First-principles data

We ran r2SCAN+U on TbVO3 (P21/c) and found that its μ_net without 4f moments is 0.00 μB per formula unit.